First-principles data

Q: What does PET-OMAD-S (machine-learned potential) give for Pd2PtCo3O6 (C2/m)?
A: The PdCoO2–PtCoO2 mixing energy (R-3m endmembers as reference) is 0.969 meV atom⁻¹.